Simulation summary

Task: estimate the r2SCAN result for BiLuO₄ in C2/c, #15.
Answer: slope of E_g versus pressure 15.6 meV/GPa, theoretical ∂E_g/∂(ln V) -2.28 eV, theoretical direct-gap volume deformation potential a_V -2.38 eV and K 146 GPa